Computed values

Q: What does PBEsol give for Co diffusing along the (20-21)[1-210] STGB of hcp Ru (remark: the same calculation in r2SCAN missed its lab check)?
A: The migration barrier of the pair of substitutional Co and a vacancy on Ru sites (along [1-210]) is 1.57 eV and the migration barrier of the pair of substitutional Co and a vacancy on Ru sites (along [10-1-4]) is 2.63 eV.